We ran HSE on Ca4Sb2Te in I-42d, no. 122 and found that its theoretical least direct gap is 2.10 eV.

We ran r²SCAN on Ag2Ga2SeS3 in C2 and found that its theoretical least direct gap is 1.39 eV.

We ran HSE on MoSc3N4 in P2/c, no. 13 and found that its theoretical least direct gap is 1.45 eV, its density is 5.49 g/cm³ and its energy above competing phases is -11 meV/atom.

When FeCaBaN2 in C2/m, no. 12 is calculated with HSE, the theoretical least direct gap is 1.73 eV and the theoretical band gap with spin-orbit coupling is 1.70 eV.